r²SCAN+rVV10 run on polar orthorhombic Hf0.25Zr0.75O2 (space group 29) with cation-site Ga at 6.25% and compensating O vacancies on 1.56% of the O sublattice, cell and ions relaxed to zero stress, single Zr23Hf7Ga2O63 SQS cell (remark: not checked against measurements) finished: average high-frequency dielectric constant ε∞ = 4.91
HSE06 run on tetragonal (P42/nmc) HfO2 with La on 6.25% of the cation sites and compensating vacancies on 1.56% of the O sites, with the dopants filling adjacent cation planes in turn, normal to the polar phase's b axis, stress-free, Hf30La2O63 cell (remark: not checked against measurements; the tetragonal cell is distorted, and is tetragonal only on average) finished: average high-frequency dielectric constant ε∞ = 4.41
LDA run on monoclinic Hf0.75Zr0.25O2 (P21/c) alloyed with Ge at 6.25% of the metal sites, cell and ions relaxed to zero stress, single Hf23Zr7Ge2O64 SQS cell (remark: not checked against measurements) finished: average high-frequency dielectric constant ε∞ = 5.04
PBEsol run on monoclinic (P21/c) ZrO2 with Ga on 3.12% of the cation sites and V on 3.12% of the cation sites, stress-free, one quasi-random Zr30GaVO64 cell (remark: not checked against measurements) finished: average high-frequency dielectric constant ε∞ = 5.41
r²SCAN+rVV10 run on monoclinic (P21/c) Hf0.5Zr0.5O2 with Gd on 6.25% and Ge on 3.12% of cation sites and compensating vacancies on 1.56% of O sites, cell and ions relaxed to zero stress, single Zr15Hf14Gd2GeO63 SQS cell (remark: not checked against measurements) finished: average high-frequency dielectric constant ε∞ = 4.65
HSE06 run on strontium and tungsten co-doped HfO2, monoclinic P21/c polymorph, 6.25% and 6.25% of cation sites respectively, cell and ions relaxed to zero stress, single Hf28Sr2W2O64 SQS cell (remark: not checked against measurements) finished: average high-frequency dielectric constant ε∞ = 4.33
PBEsol run on HfO2:S in the polar Pca21 orthorhombic phase, 6.25% anion-site substitution, fully relaxed Hf32O60S4 supercell (remark: not checked against measurements) finished: average high-frequency dielectric constant ε∞ = 5.62
PBEsol run on tetragonal (P42/nmc) phase of HfO2 doped with Gd on 12.5% of cation sites, with 3.12% of the O sites vacant for charge compensation, epitaxial constraint: polar phase (111), biaxial strain 0%, orientation of lowest energy for this phase, 1 SQS, Hf28Gd4O62 (remark: not checked against measurements; the tetragonal cell is distorted, and is tetragonal only on average) finished: average high-frequency dielectric constant ε∞ = 5.06
r²SCAN run on gadolinium and fluorine co-doped monoclinic HfO2 (P21/c) with cation-site and anion-site dopant fractions of 12.5% and 6.25% respectively, cell and ions relaxed to zero stress, single Hf28Gd4O60F4 SQS cell (remark: not checked against measurements) finished: average high-frequency dielectric constant ε∞ = 4.37